* [Sb(OH)₂(H₂O)₂]⁺(aq), sawhorse geometry, spin singlet: B3LYP-D4/C-PCM with 12 explicit outer waters mean Sb–OH bond distance 1.999 Å, mean Sb–O(water) bond distance 2.339 Å, ⟨n_HB⟩ donated to outer-shell waters 6, average number of solute–outer water hydrogen bonds with the solute as acceptor 3